DFT results

InAlAg2MgSr in C2/m by WC => mean density of states in a window of roughly ±0.4 eV centred on E_F 0.409 states/eV per atom
SbInO3 in Pnma by r2SCAN => effective mass of electrons 0.71 m_e
AgCuY2Se4 in Cm by MACE-MPA-0 (machine-learned potential) => mean atomic volume 25.3 Å³/atom
TiPtAl in P63/mmc, +1.2% uniaxial strain along [11-20] by rev-vdW-DF2 => calculated VBM–CBM gap 0.00 eV